First-principles data

Formula	Space group	Case	Theory	Remark	Result
In2BiSbS6	Pmn21	+0.75% biaxial strain in the (100) plane	MACE-MPA-0 (machine-learned potential)	without LO-TO splitting	maximum zone-center phonon frequency (no LO-TO splitting) 329 1/cm
Ti3Cr2	R-3m	on the lattice of Ti3Mo2	HISS	without LO-TO splitting	maximum zone-center phonon frequency (no LO-TO splitting) 310 1/cm
VWRhPt	Pmmm	-	r2SCAN	without LO-TO splitting	maximum zone-center phonon frequency (no LO-TO splitting) 236 1/cm
Cu2NiSiO4	P2/m	-0.8% uniaxial strain along [001]	PBEsol	-	net magnetic moment μ 0.25 μ_B/atom
La₂RhPtGa₆	Amm2	-	PBEsol+DMFT	-	max. long-lived d moment (PM state) 0.040 μB; maximum instantaneous local moment of a d shell 1.158 μB; ratio of the quasiparticle effective mass to the band mass 1.016
Zn₄GeSe₅	I4	-	LDA	-	hole effective mass (harmonic mean over directions) 0.463 m_e
LaRh₂P₂	I4/mmm	-	PBEsol	-	C33 82.76 GPa; C44 24.01 GPa; Drude plasma energy ħω_p averaged over directions 4.606 eV; bare in-plane plasma frequency ωp,ab 4.348 eV; intraband plasma energy for polarisation parallel to the c axis 5.083 eV; product of resistivity and electron mean free path, averaged over directions 11.33 10⁻¹⁶ Ω m²
V₂Ni	Fmmm	-1% biaxial strain in the (010) plane	HSE06	-	volume per atom 11.9 Å³ per atom
Ga₃Al₂P₂Sb₃	R3m	-0.5% biaxial strain in the (0001) plane	PBEsol	-	volume per atom 24.9 Å³ per atom
VSnS₃Se	P3m1	on the lattice of VPtS3Se	r2SCAN+D3(BJ)	without LO-TO splitting	maximum zone-center phonon frequency (no LO-TO splitting) 396 1/cm
InGa₄N₅	R3m	-	PET-MAD-S 1.6+D3(BJ) (machine-learned potential)	without LO-TO splitting	maximum zone-center phonon frequency (no LO-TO splitting) 736 1/cm
MgNaAgSnS₄	I4̄	-	r2SCAN	doubtful	hole effective mass (harmonic mean over directions) 2.358 m_e